Simulation summary

[r2SCAN meta-GGA] Ir1 Ni2 Ta1 [P4/mmm, #123]: energy of formation = -0.47 eV per atom